Calculated properties

1. near-interface Si dangling bond with one O and two Si back-bonds at SiO2-covered Si0.75Ge0.25(001) strained to Si, 0.7 Å into the Si0.75Ge0.25 from interface 2, total charge 0, reaction: Si-F → bare Si + F in a nearby bond: HISS (remark: one path at one site in one model; not checked against measurements) ΔE = E_final − E_initial 2.27 eV
2. a Ga dangling bond (backed by three N) near the interface of SiO2 on the polar faces of Al0.25Ga0.75N, 0.6 Å into the Al0.25Ga0.75N from interface 1, the metal face, (0001), of Al0.25Ga0.75N against SiO2, total charge 0, reaction: among the atoms of Ga-Cl + H2O, a step that breaks Al-Cl and forms Al-O: HSE06 (remark: one path at one site in one model; the reactants have a lower arrangement; not checked against measurements) ΔE = E_final − E_initial -1.52 eV
3. vacant O site near the junction of SiO2 with the (001) surface of Si, 0.0 Å into the Si from interface 1, total charge 0, reaction: among the atoms of Si-Si + HCl, a step that breaks Si-Si and Cl-H and forms Si-H, Si-H and Si-Cl: RPBE (remark: one path at one site in one model; not checked against measurements) ΔE = E_final − E_initial 0.56 eV
4. unsaturated bond on a Ga atom bonded to three N atoms, close to the interface of SiO2 on the polar faces of GaN, 0.7 Å into the GaN from interface 1, the Ga face, (0001), of GaN against SiO2, total charge 0, reaction: among the atoms of Ga-F + H2O, a step that breaks Ga-F, Ga-O and Ga-O and forms Ga-O, Ga-O and Ga-F: r2SCAN+rVV10 (remark: one path at one site in one model; not checked against measurements) ΔE = E_final − E_initial -1.45 eV
5. a regular Hf-O bond near the interface of orthorhombic Hf0.5Zr0.5O2(100) on amorphous Al2O3, 0.0 Å into the amorphous Al2O3 from interface 1, total charge 0, reaction: among the atoms of Hf-O + H2O, a step that breaks Al-O, Al-O, Al-O and O-H and forms Zr-O, Hf-O, Al-O, Al-O, Al-O and O-H: r2SCAN+rVV10 (remark: one path at one site in one model; not checked against measurements) ΔE = E_final − E_initial 0.09 eV